Computed values

Cs3TaTe4 [I-43m] was studied in r²SCAN+rVV10, where its ΔE_f equals -0.98 eV atom⁻¹.
Within Boltzmann equation in PET-MAD, on a structure that the potential relaxed and DFT didn't, ZrNI [P4_2/nmc] (temperature: 300) is found to have a relative coherence contribution to the lattice thermal conductivity at 300 K (BTE, machine-learned potential) of 4 %, a proportion of heat-carrying phonon scattering due to 4-phonon interactions at 300 K (Peierls-Boltzmann equation, machine-learning force field) of 8 % and a phonon mean free path at 50% cumulative lattice thermal conductivity at 300 K (BTE, machine-learning potential) of 24.1 nm.
Within r²SCAN+D4, AlCl3O3 [P6_3/m] is found to have a ΔE_f of -1.02 eV atom⁻¹.
Within DFT (PBEsol), Ba2NiIrI [P-6m2] is found to have a resistivity anisotropy ρ_max/ρ_min of 5.50, a phonon-limited resistivity along the most conductive direction at 300 K of 74.00 μΩ-cm and a resistivity of a square wire of width 8 nm at 300 K of 131.4 μΩ-cm.
Within an independent-particle absorption spectrum (r²SCAN, shifted to HSE06's gap), WOsCs2O8 [I-42m] (gap: HSE06, wavelength: 589, thickness: 500) is found to have a calculated absorption onset relative to the band gap of 0.01 eV and a spread of the absorption onset energy E_onset between polarisations of 0.01 eV.
Hf5Te4 [I4/m] was studied in r²SCAN+rVV10, from the optical spectrum, where its Drude plasma energy ħω_p equals 2.74 eV.
Ru2Y3Te2 [R-3m] was studied in r2SCAN meta-GGA, where its current spin polarization (I_maj − I_min)/(I_maj + I_min) equals -7 %, its lowest intraband plasma frequency over all polarization directions equals 2.00 eV, its max. eigenvalue of the ω_p tensor equals 3.07 eV, its resistivity scaling figure of merit ρ_0 × λ equals 25.4 10⁻¹⁶ Ω m², its resistivity times electron mean free path along the axis where the product is smallest equals 20.4 10⁻¹⁶ Ω m² and its resistivity–mean free path product along the least favorable axis equals 49.5 10⁻¹⁶ Ω m².
Within HSE06 hybrid DFT, La2Cu2O2SeS [P4mm] is found to have a high-frequency dielectric constant of 6.20, a min. optical phonon freq. of 61 cm⁻¹ and a highest phonon frequency of 558 cm⁻¹.
CsTeF5 [P1] was studied in r2SCAN meta-GGA, where its ΔE_f equals -2.57 eV atom⁻¹.
PdTeSe [P3m1] was studied in anisotropic Eliashberg theory in PBEsol, where its superconducting transition temperature from anisotropic Eliashberg theory equals 0.9 K.
Experimentally, WSnO4 (Pnna) has a band gap of 1.7 eV (α (orthorhombic), indirect, approximate). WSnO4 [Pnna] was studied in HSE06 hybrid DFT, where its calculated E_g equals 1.93 eV.
Within DD-RSH-CAM with spin-orbit coupling, AlInCdTe4 [I-4] is found to have a calculated E_g of 2.09 eV.
PtB2 [R-3m] was studied in DFT-LDA, where its 1/α at 30.4 nm (TDDFT) equals 15.0 nm, its 1/α at 58.4 nm (TDDFT) equals 6.1 nm, its TDDFT reflectance at 30.4 nm equals 1.8 % and its TDDFT reflectance at 58.4 nm equals 26.6 %.
Nb2KCl11 [P-1] was studied in r²SCAN+rVV10, where its ΔE_f equals -1.70 eV atom⁻¹.
Within r2SCAN meta-GGA, PrNi2Pt3 [P6/mmm] is found to have a ΔE_f of -0.67 eV atom⁻¹.
WLa2O6 [P2/c] was studied in r2SCAN meta-GGA, where its total (electronic + ionic) dielectric constant equals 24.1.